3C-SiC (F-43m) with Sb on 3.12% of the C sites (1.5×10²¹ cm⁻³), periodic array of neutral dopants, at the undoped r2SCAN lattice, no spin-orbit coupling; HSE06 on r2SCAN geometries (remark: not checked against measurements); mean energy of the lowest Sb p level in the valence band (above the valence band edge) -0.810 eV; bottom of the lowest Sb p level in the valence band (above the valence band edge) -0.810 eV; top of the lowest Sb p level in the valence band (above the valence band edge) -0.810 eV; filling of the lowest Sb p level in the valence band 100 %; share on Sb of the lowest Sb p level in the valence band 36 %